Calculated properties

r2SCAN+rVV10 gives Li₂PoBr₆ [P3̄1m] a Br-site Vzz of 32.4 ×10²¹ V/m², a quadrupole asymmetry parameter for bromine of 0.07, an abs(CQ) for Br of 241 MHz and a highest Br NQR frequency of 121 MHz.

r2SCAN+rVV10 gives Ba₈N₂S [C2/m] a number of 5p electrons per barium atom in filled states of 6.0, a centre of gravity of the occupied Ba 5p states with respect to the Fermi energy of -14.27 eV, a number of 2p electrons per nitrogen atom in filled states of 4.7, a centre of gravity of the occupied N 2p states with respect to the Fermi energy of -2.13 eV, a number of 3p electrons per sulfur atom in filled states of 5.4 and a centre of gravity of the occupied S 3p states with respect to the Fermi energy of -3.65 eV.